First-principles data

1. CaO2 (C2/c), under biaxial strain of -1.5% in the (001) plane: r2SCAN energy difference ΔE with respect to the unstrained lattice 4.078 meV atom⁻¹, mean in-plane stress σ∥ (positive = tensile) -3.176 GPa
2. HgP2 (Pna21), +1.5% uniaxial strain along [001], other dimensions held: optB88-vdW energy difference ΔE with respect to the unstrained lattice 1.472 meV atom⁻¹, applied uniaxial stress (σ > 0 for tension) 1.339 GPa
3. beta-BeO, +1% axial strain along [001] at fixed cross-section: r2SCAN energy difference ΔE with respect to the unstrained lattice 0.906 meV atom⁻¹, applied uniaxial stress (σ > 0 for tension) 4.668 GPa
4. elpasolite Cs2NaFeCl6, shear strain of +0.75% between the [001] and [110] directions: MACE-MPA-0 (machine-learned potential) energy difference ΔE with respect to the unstrained lattice 0.041 meV atom⁻¹, shear stress 0.066 GPa